Calculated properties

According to PBEsol, the band of the antisymmetric Hf-O stretch of O bonded to three Hf and Ru (mixed with the Hf-O stretch of O bonded to two Hf and Ru; the lower in wavenumber of 2 such; 2 modes per cell) at the reacting site after the step O-H* + RuCp2 → O-Ru(C5H5)* + CpH on hydroxylated m-HfO2(-111) surface (OH coverage: 2.3 nm⁻² terminal, 2.3 nm⁻² bridging) (slab model with a cell area of 1.3 nm²) (remark: not checked against measurements; the product may have lower forms; rough, from few k-points) has an infrared intensity (per cell, summed over both in-plane directions) of 51 km/mol. At the PBEsol level, the band of the antisymmetric N-C stretch of CH3 bonded to N (one mode per cell) at the reacting site after the step SiMe3(NMe2) → SiMe3* + NMe2* on pristine Si(100) in the p(2×2) asymmetric-dimer structure (slab model with a cell area of 1.2 nm²) (remark: not checked against measurements; the product may have lower forms) shows an infrared intensity (per cell, field normal to the surface) of 2.4 km/mol. According to PBEsol, the band of the O-C stretch of CH3 bonded to O (one mode per cell) at the reacting site after the step O-H* + SiMe3(OMe) → O-SiMe2(OMe)* + CH4 on (101)-oriented alpha-cristobalite SiO2 with 4.9 Q3 Si-OH surface sites per nm² (slab model with a cell area of 1.6 nm²) (remark: not checked against measurements; the product may have lower forms; rough, from few k-points) has an infrared intensity (per cell, summed over both in-plane directions) of 200 km/mol. At the PBEsol level, the band of the Ga-O stretch of O bonded to Ga and Si (one mode per cell) at the reacting site before the step O-H* + O-SiH2(NHtBu)* → (O)2SiH2* + tBuNH2 (earlier: SiH2(NHtBu)2 binds at O-H and loses NHtBu as tBuNH2) on amorphous InGaZnO4 surface model (OH coverage = 6.9 nm⁻²) (slab model with a cell area of 1.2 nm²) (remark: not checked against measurements; one small patch, and a learned potential made the glass) shows an infrared intensity (per cell, field normal to the surface) of 0.8 km/mol. According to PBEsol, the band of the bend of OH bonded to two Al and Ru (mixed with the bend of OH bonded to two Al; the highest in wavenumber of 3 such; one mode per cell) at the reacting site after the step O-H* + Ru(EtCp)2 → O-Ru(EtCp)* + EtCpH on hydroxylated α-Al2O3(0001), with 15.3 bridging OH per nm² (1.4 nm² cell) (remark: not checked against measurements; the product may have lower forms) has an infrared intensity (per cell, field normal to the surface) of 12 km/mol. At the r2SCAN+rVV10 level, the band of the antisymmetric C-H stretch of CH2 bonded to C and S (mixed with the antisymmetric C-H stretch of CH3 bonded to C; one mode per cell) at the reacting site after the step EtSH → SEt* + H* (EtSH dissociates at a bond to H) on bare Ru(0001) (1.0 nm² cell) (remark: not checked against measurements; the product may have lower forms) shows an infrared intensity (per cell, field normal to the surface) of 0.0 km/mol. According to rev-vdW-DF2, the band of the scissor of NH2 bonded to Si (one mode per cell) at the reacting site before the step N-H* + N-HfCl3* → (N)2HfCl2* + HCl (earlier: HfCl4 binds at N-H and loses Cl as HCl) on β-Si3N4(0001) with 6.0 NH2/nm² and 6.0 NH/nm² (slab model with a cell area of 1.5 nm²) (remark: not checked against measurements) has an infrared intensity (per cell, field normal to the surface) of 18 km/mol. According to rev-vdW-DF2, the band of the rock of NH2 bonded to two Mo (one mode per cell) at the reacting site before the step NH2* → NH* + H* (earlier: NH2 is adsorbed alone) on clean Mo(110) (slab model with a cell area of 1.1 nm²) (remark: not checked against measurements) has an infrared intensity (per cell, field normal to the surface) of 0.0 km/mol.